DFT results

| compound | symmetry | system | method | remark | result |
|---|---|---|---|---|---|
| ZrNb2Mo2 | Cmcm | (001) surface, 7.0 Å film | HSE03 | - | DOS within ~0.2 eV of E_F 0.971 states/eV per atom |
| triclinic In3Al3P2Sb4 | P1 | neutral antimony vacancy defect (site 3 of 4), 24 atoms per supercell, pure elements as reference | optB88-vdW | doubtful: it includes the strain energy of another functional's geometry | formation energy E_f 1.37 eV |
| monoclinic ordered GaP0.75As0.25 | Cc | neutral hydrogen interstitial, 32 atoms per supercell, pure elements as reference | r2SCAN+D3(BJ) | - | formation energy E_f 2.15 eV |
| tetragonal ordered Mo0.5W0.5O3 | P4mm | - | r²SCAN | - | average volume per atom 14.1 A^3/atom |
| Lu4B3C4 | P2/m | N substituting for C (site 2 of 2), 1 in 16 | PBEsol | - | DOS within ~0.4 eV of E_F 0.215 states/eV per atom |
| tetragonal intermetallic Ti2Mo2Ru | I4/mmm | (1 1 0) surface plane, 4.4 Å thick | HSE06 | - | DOS within ~0.2 eV of E_F 0.664 states/eV per atom |
| cubic SrGeF6 | Fm-3m | (1 1 0) surface plane, 8.9 Å thick | PBEsol | - | IP 7.75 eV |
| KScTi2O6 | C2/c | (001) surface, 5.9 Å film | HISS | - | CBM depth below vacuum 1.35 eV |
| orthorhombic intermetallic NiPd4Ag3 | Fmmm | - | EAM (force field) | - | v_t (polycrystal) 1.913 km s⁻¹; Debye temperature from elastic constants 260.0 K |
| YGaI4 | C2/m | sheet, 3 layers | HISS | - | CBM depth below vacuum 3.66 eV |
| orthorhombic ordered SnS0.5SeTe0.5 | Imm2 | antimony incorporated on the tin sublattice (next to 1 S, 3 Se and 2 Te), on 1 of 12 sublattice sites | r²SCAN | - | unit-cell parameter a 7.665 angstrom; cell parameter along the b axis 8.014 angstrom; unit cell dimension c 11.00 angstrom; average bond length at the dopant site (6 nearest neighbors) 2.835 angstrom; per-atom volume change ΔV/V_0 -0.097 % |
| Mg3RuRh2Sn3 | P-62m | neutral Sn-on-Mg antisite, 27-atom cell, from the pure elements | HSE06 | doubtful: it includes the strain energy of another functional's geometry | formation energy E_f 0.19 eV |
| tetragonal intermetallic RhSn4 | P4/nbm | (1 0 0) surface plane, 12.6 Å thick | HSE12 | - | calculated band gap 0.00 eV |
| ZrTa3Pt2Ge4 | Cm | - | HSE06 | - | calculated band gap 0.00 eV |
| trigonal Y3AsS2 | P-3m1 | (10-10) surface plane, 13.6 Å thick | PBEsol | - | DOS within ~0.2 eV of E_F 0.427 states/eV per atom |
| Pd2AgS3 | P-3m1 | Te substituting for S, 1 in 18 | HSE06 | doubtful: it includes the strain energy of another functional's geometry | substitution energy 0.14 eV |
| monoclinic intermetallic NiAu5 | C2/m | (1 0 0) surface plane, 4.4 Å thick | r²SCAN | doubtful: the cell's symmetry or starting geometry may have kept it from a lower structure | E_surf 1.17 J/m^2 |
| monoclinic SrSnS2 (strontium tin sulfide) | Cm | barium incorporated on the strontium sublattice, x_Ba = 25% | B1WC | - | calculated largest energy gap near the Fermi level 1.206 eV; calculated energy separation between the highest filled and lowest empty states 1.206 eV |
| monoclinic In3Ga2AlP6 (indium gallium aluminum phosphide) | Pm | neutral indium vacancy defect (site 3 of 3), supercell size: 24 atoms | PBEsol+D3(BJ) | doubtful: the moment doesn't fit the electron count, so bands are partly filled on this k-mesh | total spin magnetic moment of the cell 0.842 Bohr magnetons; maximum site-projected spin moment 0.139 Bohr magnetons |
| orthorhombic ordered PbSe0.6Te0.4 | Immm | - | LDA | doubtful: it includes the strain energy of another functional's geometry | formation enthalpy -0.42 eV/atom |
| tetragonal SrMnIrP2 (strontium manganese iridium phosphide) | I-4m2 | (1 0 0) surface plane, 7.9 Å thick | BLYP | - | work function 3.66 eV |
| monoclinic MgCu2SiSTe3 | Cm | bismuth incorporated on the tellurium sublattice (site 1 of 2), on 1 of 12 sublattice sites | LDA | doubtful: it includes the strain energy of another functional's geometry | substitution energy 1.42 eV |
| trigonal intermetallic Cu2Al3 | P-3m1 | cadmium incorporated on the aluminum sublattice (11-fold site), on 1 of 18 sublattice sites | PBEsol | - | DOS within ~0.4 eV of E_F 0.268 states/eV per atom |
| BiRhBr6 | C2 | sheet, 3 layers | LDA | - | CBM depth below vacuum 5.12 eV |
| monoclinic AgInSe2O8 | C2/m | fluorine incorporated on the oxygen sublattice (site 2 of 3), on 1 of 32 sublattice sites | r2SCAN+D3(BJ) | doubtful: it includes the strain energy of another functional's geometry | substitution energy -0.73 eV |
| hexagonal Pt2B (platinum boride) | P6_3/mmc | (10-11) surface plane, 7.3 Å thick | PBEsol | - | calculated band gap 0.00 eV |
| trigonal NbS (niobium sulfide) | P-3m1 | lithium incorporated on the niobium sublattice, on 1 of 18 sublattice sites | r²SCAN | - | unit-cell parameter a 3.309 angstrom; unit cell dimension c 6.590 angstrom; average bond length at the dopant site (6 nearest neighbors) 2.491 angstrom; per-atom volume change ΔV/V_0 0.286 % |
| rhombohedral intermetallic Ta3W3Mo | R3m | (11-20) surface plane, 4.5 Å thick | EAM (force field) | - | E_surf 2.27 J/m^2 |
| Zr2Pd2InSb | I-42d | Co substituting for Pd, 1 in 8 | PBEsol | - | substitution energy 0.85 eV |
| rhombohedral CrCl3 | R-3 | sheet, 1 layer | rev-vdW-DF2+SOC | - | maximum site-projected spin moment 2.843 Bohr magnetons; max. abs. orbital moment on a single atom 0.021 Bohr magnetons |
| rhombohedral LaCuO3 | - | chlorine incorporated on the copper sublattice, on 1 of 8 sublattice sites | r2SCAN-L | - | DOS within ~0.4 eV of E_F 0.182 states/eV per atom |
| hexagonal Ti3Pd3Ge2Si | P-62m | (10-10) surface plane, 17.0 Å thick | HSEsol | - | DOS within ~0.2 eV of E_F 0.365 states/eV per atom |